compound & system & method & remark & vertical level above valence band of 4H-SiC (charge +1 to 0) [eV] & relaxation energy after the vertical transition (charge +1 to 0) [eV] & vertical level above valence band of 4H-SiC (charge 0 to +1) [eV] & relaxation energy after the vertical transition (charge 0 to +1) [eV] & mass-weighted displacement ΔQ between the charge states (+1/0) [amu^½ Å] \\
\hline
carbon interstitial (C_i) in the vicinity of the SiO$_{2}$–4H-SiC(1$\bar{1}$00) interface & 0.9 Å into the 4H-SiC from interface 1, bonded to 3 C at charge +2, bonded to 3 C + 1 Si at charge -2 & HSE06 & one site in one model; includes a wider rearrangement of the stack; the defect moves or rebonds away from this site; this method missed its lab check & 2.07 & 0.49 & 0.64 & 0.95 & 2.2 \\